Calculated properties

wurtzite aluminium nitride, Si-for-Al substitution adjacent to a N-site vacancy, charge -1, spin 1/2, about Cs symmetry, nucleus: N with 4 Al at 1.88 to 2.00 Å, 2.0 Å from the atom with the most spin, mean of 2 alike by PBEsol on HSE06 geometries -> isotropic ¹⁴N hyperfine coupling a 17.8 MHz, axial ¹⁴N hyperfine coupling b (A∥ = a + 2b) 1.31 MHz, quadrupole coupling eQVzz/h of ¹⁴N 0.51 MHz, net spin on the atom (in its Voronoi cell) 0.034 electrons
wurtzite gallium mononitride in P6$_3$mc, hexagonal, Mn-for-Ga substitution adjacent to a S-for-N substitution, charge +1, spin 2, about Cs symmetry, nucleus: N with 4 Ga at 1.96 to 1.98 Å, 2.75 Å from the atom with the most spin by PBEsol on HSE06 geometries -> isotropic ¹⁴N hyperfine coupling a 4.40 MHz, axial ¹⁴N hyperfine coupling b (A∥ = a + 2b) 0.50 MHz, quadrupole coupling eQVzz/h of ¹⁴N 0.22 MHz, net spin on the atom (in its Voronoi cell) 0.030 electrons